* gas-phase negative ion formation via e⁻ + WSCl₄ → WCl₄ + S⁻: PBE0-D3(BJ)//ωB97X-D3(BJ) (remark: not checked against measurements) thermochemical threshold at 0 K 1.93 eV
* gas-phase dissociative ionization e⁻ + TiCpF3 → TiCpF2 + F⁺ + 2 e⁻: PBE0-D3(BJ)//ωB97X-D3(BJ) (remark: not checked against measurements) thermochemical threshold at 0 K 22.61 eV
* gas-phase dissociative ionization e⁻ + TaCl2(OEt) → TaCl(OEt)⁺ + Cl + 2 e⁻: r2SCAN-D4//ωB97X-D3(BJ) (remark: not checked against measurements; a ground state's spin is unsure) thermochemical threshold at 0 K 11.79 eV
* gas-phase dissociative electron attachment e⁻ + FeCpCl(CO)2 → FeCpCl(CO)⁻ + CO: PBE0-D3(BJ)//ωB97X-D3(BJ) (remark: not checked against measurements; a ground state's spin is unsure) thermochemical threshold at 0 K -0.87 eV
* gas-phase dissociative electron attachment e⁻ + Si(tBu)F2 → SiF2⁻ + tBu: B2GP-PLYP-D3(BJ)//ωB97X-D3(BJ) (remark: not checked against measurements) thermochemical threshold at 0 K 1.16 eV
* gas-phase dissociative ionization e⁻ + nBuNH2 → CH3CH2CH2CHNH2 + H⁺ + 2 e⁻, parent molecule: butylamine: PBE0-D3(BJ)//ωB97X-D3(BJ) thermochemical threshold at 0 K 17.35 eV
* the gas-phase dissociative ionization e⁻ + AsH(iPr) → AsH⁺ + iPr + 2 e⁻: CCSD(T)//ωB97X-D3(BJ) (remark: not checked against measurements) thermochemical threshold at 0 K 11.81 eV
* gas-phase dissociative ionization e⁻ + Ir(MeCp)(C4H6) → Ir(MeCp) + 1,3-C4H6⁺ + 2 e⁻, ligand: butadiene: PBE0-D3(BJ)//ωB97X-D3(BJ) (remark: not checked against measurements) thermochemical threshold at 0 K 13.53 eV
* gas-phase dissociative electron attachment e⁻ + Ni(EtCp)2 → Ni(EtCp)⁻ + EtCp: r2SCAN-D4//ωB97X-D3(BJ) (remark: not checked against measurements; a ground state's spin is unsure) thermochemical threshold at 0 K 2.94 eV
* the gas-phase dissociative ionization e⁻ + GaFCl → GaF⁺ + Cl + 2 e⁻: CCSD(T)//ωB97X-D3(BJ) (remark: not checked against measurements) thermochemical threshold at 0 K 12.41 eV
* gas-phase dissociative electron attachment e⁻ + ZrMeF3 → ZrMeF2 + F⁻: r2SCAN-D4//ωB97X-D3(BJ) (remark: not checked against measurements) thermochemical threshold at 0 K 3.55 eV
* gas-phase dissociative ionization e⁻ + SnMe3(OSiMe3) → SnMe3 + OSiMe3⁺ (rearranged) + 2 e⁻: B2GP-PLYP-D3(BJ)//ωB97X-D3(BJ) (remark: not checked against measurements) thermochemical threshold at 0 K 10.35 eV
* gas-phase ion-pair formation e⁻ + AlCl2(NMe2) → AlCl2⁻ + NMe2⁺ + e⁻: ωB97M-V//ωB97X-D3(BJ) (remark: not checked against measurements; a ground state's spin is unsure; the ion is taken intact, though it has a lower isomer) thermochemical threshold at 0 K 10.44 eV
* Cl⁻ formation from gaseous TaCl₂(OH) by electron-induced ion-pair dissociation, leaving TaCl(OH)⁺: r2SCAN-D4//ωB97X-D3(BJ) (remark: not checked against measurements; a ground state's spin is unsure) thermochemical threshold at 0 K 8.61 eV
* gas-phase negative ion formation via e⁻ + NbF₃Cl₂ → NbF₃Cl + Cl⁻: r2SCAN-D4//ωB97X-D3(BJ) (remark: not checked against measurements) thermochemical threshold at 0 K 0.14 eV
* dissociative electron attachment to gas-phase TaCl₂Br₃ yielding TaClBr₃⁻ + Cl: B2GP-PLYP-D3(BJ)//ωB97X-D3(BJ) (remark: not checked against measurements) thermochemical threshold at 0 K 1.75 eV
* gas-phase reaction e + SiHFClI → SiHClI + F⁺ + 2e: ωB97M-V//ωB97X-D3(BJ) (remark: not checked against measurements) thermochemical threshold at 0 K 23.93 eV
* gas-phase ion-pair formation e⁻ + AlH2(NEt2) → AlH(NEt2)⁺ + H⁻ + e⁻: r2SCAN-D4//ωB97X-D3(BJ) (remark: not checked against measurements) thermochemical threshold at 0 K 8.94 eV
* the gas-phase dissociative ionization e⁻ + ScEtCl2 → ScEtCl + Cl⁺ + 2 e⁻: ωB97M-V//ωB97X-D3(BJ) (remark: not checked against measurements) thermochemical threshold at 0 K 18.37 eV
* gas-phase dissociative ionization e⁻ + InH2Et → InH2⁺ + C2H5 + 2 e⁻: r2SCAN-D4//ωB97X-D3(BJ) (remark: not checked against measurements) thermochemical threshold at 0 K 9.00 eV
* gas-phase dissociative ionization e⁻ + CH3CF=CH2 → CH2=CF + CH3⁺ + 2 e⁻, parent molecule: 2-fluoropropene: PBE0-D3(BJ)//ωB97X-D3(BJ) thermochemical threshold at 0 K 14.44 eV
* MoBr(CO)⁻ + CO⁺ ion-pair channel of gas-phase MoBr(CO)₂ under electron impact: PBE0-D3(BJ)//ωB97X-D3(BJ) (remark: not checked against measurements; a ground state's spin is unsure) thermochemical threshold at 0 K 13.89 eV
* gas-phase dissociative electron attachment e⁻ + Zr(NMe2)4 → Zr(NMe2)3⁻ + NMe2: ωB97M-V//ωB97X-D3(BJ) (remark: not checked against measurements) thermochemical threshold at 0 K 3.71 eV
* gas-phase ion-pair formation e⁻ + GaCl3(py) → GaCl2(py)⁺ + Cl⁻ + e⁻, py: pyridine: B2GP-PLYP-D3(BJ)//ωB97X-D3(BJ) (remark: not checked against measurements) thermochemical threshold at 0 K 6.98 eV
* gas-phase dissociative electron attachment e⁻ + 1,2,4,5-C6H2F4 → C6HF4 (SMILES Fc1[c]c(F)c(F)cc1F) + H⁻, parent molecule: 1,2,4,5-tetrafluorobenzene: PBE0-D3(BJ)//ωB97X-D3(BJ) (remark: not checked against measurements) thermochemical threshold at 0 K 4.31 eV
* the gas-phase dissociative ionization e⁻ + Sn(NMe2)2 → Sn(NMe2) + NMe2⁺ + 2 e⁻: r2SCAN-D4//ωB97X-D3(BJ) (remark: not checked against measurements; a ground state's spin is unsure; the ion is taken intact, though it has a lower isomer) thermochemical threshold at 0 K 10.96 eV
* gas-phase dissociative ionization e⁻ + GaMe2(tBu) → GaMe(tBu)⁺ + CH3 + 2 e⁻: ωB97M-V//ωB97X-D3(BJ) (remark: not checked against measurements) thermochemical threshold at 0 K 8.92 eV
* gas-phase dissociative ionization e⁻ + GeCl(NMe2)2 → Ge(NMe2)2 + Cl⁺ + 2 e⁻: r2SCAN-D4//ωB97X-D3(BJ) (remark: not checked against measurements) thermochemical threshold at 0 K 15.45 eV
* gas-phase dissociative ionization e⁻ + AlMe2Et → AlMeEt⁺ + CH3 + 2 e⁻: r2SCAN-D4//ωB97X-D3(BJ) (remark: not checked against measurements) thermochemical threshold at 0 K 9.45 eV
* gas-phase dissociative ionization e⁻ + ZrCl2(OEt) → ZrCl(OEt) + Cl⁺ + 2 e⁻: PBE0-D3(BJ)//ωB97X-D3(BJ) (remark: not checked against measurements; a ground state's spin is unsure) thermochemical threshold at 0 K 18.30 eV
* the gas-phase dissociative ionization e⁻ + GaF3(SMe2) → GaF3 + Me2S⁺ + 2 e⁻: B2GP-PLYP-D3(BJ)//ωB97X-D3(BJ) (remark: not checked against measurements) thermochemical threshold at 0 K 9.90 eV
* gas-phase dissociative electron attachment e⁻ + Zr(NMe2)2(OH)2 → Zr(NMe2)(OH)2⁻ + NMe2: r2SCAN-D4//ωB97X-D3(BJ) (remark: not checked against measurements) thermochemical threshold at 0 K 3.30 eV